Crystal & Symmetry & Functional & Result & measured \\
\hline
β-HfNI & - & r²SCAN+D3 & volumetric mass density 8.56 g/cm3; decomposition energy (negative if stable) 45 meV/atom & - \\
NaCaN & #216 & DFT-r2SCAN & volumetric mass density 2.63 g/cm3; decomposition energy (negative if stable) 118 meV/atom; atomization energy per atom 3.10 eV per atom & - \\
In6Ge2OsO8 & #225 & DFT-PBE & volumetric mass density 7.04 g/cm3; atomization energy per atom 4.35 eV per atom; Fermi-level density of states 0.04 per eV per atom & - \\
Sc2RuGe2 & C2/m & DFT-r2SCAN & volumetric mass density 6.19 g/cm3; decomposition energy (negative if stable) 40 meV/atom; atomization energy per atom 5.25 eV per atom; Fermi-level density of states 0.56 per eV per atom & - \\
Mg3Zr5 & #139 & DFT-r2SCAN & volumetric mass density 4.90 g/cm3; atomization energy per atom 4.12 eV per atom; Fermi-level density of states 0.90 per eV per atom & - \\
Na3Mn2O5 & #2 & r²SCAN+U & volumetric mass density 4.15 g/cm3 & - \\
demicheleite-(Cl) (BiSCl) & #62 & r²SCAN+D3 & volumetric mass density 5.93 g/cm3; decomposition energy (negative if stable) -35 meV/atom & density = 6.04 g/cm³ (298 K, X-ray) \\
CsCr2OS2 & #123 & DFT-PBE & volumetric mass density 4.42 g/cm3; decomposition energy (negative if stable) 46 meV/atom; atomization energy per atom 4.18 eV per atom; Fermi-level density of states 0.53 per eV per atom & - \\
ScSbO4 & #13 & DFT-PBE & volumetric mass density 5.31 g/cm3; decomposition energy (negative if stable) -118 meV/atom; atomization energy per atom 5.50 eV per atom & - \\
Cs2CoPdF6 & #225 & r²SCAN+U & volumetric mass density 5.70 g/cm3; decomposition energy (negative if stable) 15 meV/atom & - \\
AgCoCl3 & P3m1 & r²SCAN+rVV10 & volumetric mass density 4.37 g/cm3; decomposition energy (negative if stable) 140 meV/atom; atomization energy per atom 3.19 eV per atom & - \\
CsK2Br3 & Cmcm & r²SCAN+rVV10 & volumetric mass density 2.59 g/cm3; atomization energy per atom 3.07 eV per atom & - \\
Ti2SiB2 & #194 & DFT-r2SCAN & volumetric mass density 4.28 g/cm3; decomposition energy (negative if stable) 96 meV/atom; atomization energy per atom 6.18 eV per atom; Fermi-level density of states 0.23 per eV per atom & - \\
BaCuTe2 & #14 & DFT-r2SCAN & volumetric mass density 6.23 g/cm3; decomposition energy (negative if stable) 88 meV/atom; atomization energy per atom 3.63 eV per atom; Fermi-level density of states 0.09 per eV per atom & - \\
ScCrSi2S6 & #13 & DFT-PBE & volumetric mass density 2.47 g/cm3; decomposition energy (negative if stable) 68 meV/atom; atomization energy per atom 4.49 eV per atom & - \\
Cu3TiTe2 & #166 & HSE06+D3 & volumetric mass density 7.70 g/cm3; decomposition energy (negative if stable) 236 meV/atom & - \\